Hf2Nb2C3 (hafnium niobium carbide) (C2/m) | PET-OMat-S (machine-learned potential) | incompressibility 210 GPa
MgLaNi2Si2 (magnesium lanthanum nickel silicide) (C2/m), substitutional Co on the Ni site, 1 of 8 replaced | HSEsol | electronic density of states near the Fermi level (within about 0.4 eV) 0.467 states/eV per atom
Sc5Si2Sb (Fmmm), neutral Sc monovacancy (4-fold site), calculated in a cell of 32 atoms | r2SCAN | electronic density of states near the Fermi level (within about 0.4 eV) 1.008 states/eV per atom
ordered Zr0.5Ti0.5Pd (P4/mmm) | HSE06 | electronic density of states near the Fermi level (within about 0.2 eV) 0.654 states/eV per atom | mean Fermi velocity ⟨v_F⟩ 4.931 10⁵ m/s
V6Mo (R-3), (11-20) surface, 16.7 Å film | HSE06 | calculated energy band gap 0.00 eV
BaYCu2Ge2 (barium yttrium copper germanide) (P-3m1), neutral antisite Cu on the Ge sublattice, pure-element reservoirs, 24-atom supercell | mBEEF (remark: doubtful: it includes the strain energy of another functional's geometry) | formation energy E_f 1.31 eV
Sr2SeBr2 (R-3m), two-dimensional structure, 3L | HSE06+D3 | mean nearest-neighbor separation 3.058 Å | out-of-plane distance between the outermost atoms 26.39 Å | mean layer spacing 9.825 Å
SiS2 (P2_1/c) | DD-r2SCANH | calculated largest spacing between adjacent energy levels near the Fermi level 4.865 eV | calculated gap between the highest occupied and lowest unoccupied levels 4.865 eV
intermetallic NbV2Ga2 (P4/mbm), neutral Ga monovacancy, calculated in a cell of 30 atoms | SOGGA11 | electronic density of states near the Fermi level (within about 0.4 eV) 0.793 states/eV per atom
La3PtTe2 (lanthanum platinum telluride) (I4/mmm), (100) surface plane, 4.5 Å thick | HSE06 (remark: doubtful: it includes the strain energy of another functional's geometry) | surface energy 0.74 J m⁻²
Ba2N (barium nitride) (R-3m), (10-11) surface plane, 13.4 Å thick | r2SCAN | surface energy 0.29 J m⁻²
MgScSe2 (magnesium scandium selenide) (P-3m1), neutral Se monovacancy (next to 6 Mg), calculated in a cell of 36 atoms | HSE06 | electronic density of states near the Fermi level (within about 0.4 eV) 0.314 states/eV per atom
CdPbO3 (cadmium lead oxide) (R-3), (0001) surface plane, 10.0 Å thick | HSE06 | ionization potential (IP) 6.98 eV
HfZrV4 (F-43m), neutral V vacancy, 24-atom cell | r2SCAN | mean outward displacement of first-shell atoms from the defect site -0.183 Å | largest atomic shift in the host crystal 0.220 Å
CuTiGe (copper titanium germanide) (Pnma) | MS-PBEl | electronic density of states near the Fermi level (within about 0.4 eV) 0.585 states/eV per atom
Mg2ZnN2 (magnesium zinc nitride) (C2/m), (100) surface plane, 18.5 Å thick | HSE06 | calculated lowest direct bandgap 1.765 eV
NiFe2Se4 (nickel iron selenide) (C2/m) | N12 | total magnetic moment per atom 0.15 Bohr magnetons per atom
Cs5HF4 (I4/m), neutral Cs monovacancy (next to 4 F and 2 H), calculated in a cell of 30 atoms | PBEsol | mean outward displacement of first-shell atoms from the defect site 0.322 Å | largest atomic shift in the host crystal 0.331 Å
ordered Hf0.5Zr1.5Ti2Al3 (Imm2) | MACE-MPA-0 (machine-learned potential) | polycrystalline transverse sound velocity 2.886 km/s | elastic-constant Debye temperature T_D 365.6 K
intermetallic VMo4 (R-3m) | PBEsol | c33 398.3 GPa | c44 142.0 GPa | Poisson's ratio from the Hill-averaged bulk and shear moduli 0.302 | polycrystalline longitudinal sound velocity 6.630 km/s | polycrystalline transverse sound velocity 3.530 km/s | elastic-constant Debye temperature T_D 477.9 K
EuPt2 (Fd-3m), Ir substituting for Pt, 1 in 16 | HSE06 | spin polarization near E_F 17.95 % | net spin magnetisation per cell 56.57 μ_B | maximum local spin moment 7.013 μ_B
Ba2Cu2HfS5 (C2/m) | PBEsol | lowest optical phonon frequency at Γ (imaginary shown as negative) 52.44 1/cm
CuIn2Se3Cl (Cm) | PBEsol | incompressibility 24 GPa
TiVGe (titanium vanadium germanide) (I4/mmm), (001) surface plane, 13.8 Å thick | PBEsol | E_vac − E_F 3.56 eV
Au2Cu (I4/mmm), (001) surface, 17.2 Å film | r2SCAN+rVV10 (remark: doubtful) | electronic density of states near the Fermi level (within about 0.2 eV) 0.252 states/eV per atom
intermetallic Au2Ag7InSn2 (P3m1), neutral N interstitial, pure-element reservoirs, 48-atom supercell | r2SCAN | formation energy E_f 1.83 eV
ordered Mg0.75Cd0.25Se (P-43m), substitutional As on the Se site, 1 of 16 replaced | r2SCAN | substitution energy E_sub 3.11 eV
SnSe2 (tin selenide) (Fdd2) | HSE06 | calculated energy band gap 2.33 eV [measured: SnSe2 (phase not stated): band gap = 1.0 eV (single crystal, indirect)]
Co2Al2Si (cobalt aluminum silicide) (P-3m1), substitutional Cd on the Al site, 1 of 12 replaced | HSE06 | substitution energy E_sub 2.11 eV
TaNb2C2 (tantalum niobium carbide) (R-3m), substitutional vanadium on the Nb site, 1 of 14 replaced | PBEsol | electronic density of states near the Fermi level (within about 0.4 eV) 0.417 states/eV per atom
HgGa2Se2 (mercury gallium selenide) (C2/m) | PET-MAD-S 1.6 (machine-learned potential) | incompressibility 21 GPa
PtPd9Bi2 (P4/mmm), neutral Bi interstitial, 24-atom cell, from the pure elements | PBEsol (remark: doubtful: the cell, or its vacuum, may be too small for this result) | formation energy E_f 3.43 eV